First-principles data

crystal	case	functional	remark	transition-state energy relative to the separated reactants [eV]	activation barrier from the adsorbed state [eV]	TS energy on the inhibited surface relative to that on the uninhibited surface, each at its best site [eV]	ΔEr for forming the adsorbed products from the non-interacting reactants [eV]
non-crystalline SiO2 with 4.1 surface OH groups per square nanometer	reaction O-H* + RuO4 → O-RuO3(OH)* at a full inhibitor layer of butylphosphonic acid (bound by BuPO3H2 + OH* → PC4H10O3* + H2O; 3.4 per nm²), 1.45 nm² cell	HSE06-D3(BJ)//r2SCAN+rVV10	not checked against measurements; one patch of a glass that a learned potential made; the slab has a lower form	1.73	2.43	0.92	1.70